Calculated properties

gaseous AlCl2(dmae), name: dichloro(2-dimethylaminoethoxo)aluminium | CCSD(T)//ωB97X-D3(BJ) (remark: not checked against measurements; the ion is at best metastable) | VDE of the anion 1.50 eV
gaseous Ni(CO)2(NCMe), name: (acetonitrile)dicarbonylnickel | B2GP-PLYP-D3(BJ)//ωB97X-D3(BJ) (remark: not checked against measurements) | VDE of the anion 0.43 eV
gaseous BMe3(SMe2), name: (dimethyl sulfide)trimethylboron | PBE0-D3(BJ)//ωB97X-D3(BJ) (remark: not checked against measurements; the ion is at best metastable) | VDE of the anion (dissociated into weakly bound fragments) 2.88 eV
gaseous VH(NHMe)3, name: hydridotris(methylamido)vanadium | B2GP-PLYP-D3(BJ)//ωB97X-D3(BJ) (remark: not checked against measurements; spin-contaminated) | VDE of the anion 1.18 eV